Simulation summary

half-Heusler HoNiSb was studied in LAK, where its formation energy equals -0.87 eV per atom. Within PBE0, α-potassium hydrogen difluoride is found to have a formation energy of -2.36 eV per atom. When KHF2 (I4/mcm) is measured, the formation enthalpy is -219.98 kcal/mol (298 K). RbCaF3 [Pm-3m] was studied in rVV10, where its formation energy equals -3.62 eV per atom. A15 niobium-germanium was studied in r²SCAN, where its formation energy equals -0.33 eV per atom.